Calculated properties

We ran PBEsol on HSE06 geometries on Tc on Al's site in wurtzite AlN (P63mc) (charge +2, spin 1, about C3v symmetry, nucleus: Al with 4 N at 1.86 to 1.96 Å, 3.18 Å from the atom with the most spin, mean of 6 alike) and found that its e²qQ/h of ²⁷Al is 7.79 MHz and its integrated spin magnetization in the atom's Voronoi volume is 0.011 electrons.